DFT results

Calculations on the (11-20) surface of BaPd2Ge (P63/mmc) (6.6 Å film) with HSE06 (remark: doubtful: it includes the strain energy of another functional's geometry) yield an E_surf of 0.8 J/m^2.
With PBEsol, we obtain for the (001) surface of PdNi4 (C2/m) (10.6 Å film) an E_surf of 2.8 J/m^2.
Calculations on the (010) surface of Sn2Te5 (C2/m) (4.3 Å film) with BEEF-vdW (remark: doubtful: it includes the strain energy of another functional's geometry) yield an E_surf of 0.3 J/m^2.
Calculations on the (110) surface of Sc3Co2Pd (P4/mmm) (4.4 Å film) with PBEsol yield an E_surf of 1.5 J/m^2.
With optB88-vdW, we obtain for the (110) surface of MgHfNi2Bi2 (I-42d) (8.7 Å film) (remark: doubtful: it includes the strain energy of another functional's geometry) an E_surf of 1.3 J/m^2.
With r²SCAN, we obtain for the (100) surface of Cd2OSe (Pnma) (6.0 Å film) an E_surf of 0.3 J/m^2.
With PET-OMat-S (machine-learned potential), we obtain for the (010) surface of PdCu4 (C2/m) (3.7 Å film) an E_surf of 1.6 J/m^2.
Calculations on the (110) surface of HfIrCuAl (F-43m) (11.0 Å film) with PBEsol yield an E_surf of 1.9 J/m^2.